crystal  space group  system  theory  remark  result
PtNiTe2  R3m  -0.5% biaxial strain in the (0001) plane  PBE+D3(BJ)  -  lattice constant a 3.859 Å; cell length c 19.09 Å; theoretical density 10.30 g/cm3; mean nearest-neighbour distance 2.534 Å; shortest Te–X distance (X in the first shell) 2.471 Å; longest Te–X distance (X = first-shell neighbor) 2.606 Å
tetragonal Ba3Sn2TiO9  P4/mmm, no. 123  (100) plane strained biaxially by +1.6%  rigid-ion Morse (force field)  -  E_strain 5.673 meV per atom; direction-averaged in-plane stress σip (positive for tension) 4.042 GPa
CdHgI4  -  sheet  SCAN  -  computed band gap 1.62 eV
Pb2AlNbO6  P4/mmm  -  PBE  -  ΔEf -2.15 eV per atom
PbGe3S4  Pm  -  rev-vdW-DF2  doubtful  effective mass of electrons 0.50 m₀
lead sulphide  -  2D sheet  PBEsol  -  mean nearest-neighbour distance 2.659 Å; thickness d from the bottommost to the topmost atom 2.802 Å; lattice constant a 4.165 Å; mean distance between the sulfur site and the 5 closest atoms 2.891 Å
monoclinic Sn2C3Si3  Cm, no. 8  [001] axis strained uniaxially by +2.25%  r2SCAN  -  longest C–X distance (X = first-shell neighbor) 2.251 Å; mean transverse strain ε_trans -0.565 %
HfZrS2Se2  P3m1  +2.4% biaxial strain in the (0001) plane, other dimensions held  GLLB-SC  -  computed smallest valence-to-conduction band gap at the same k-point 2.068 eV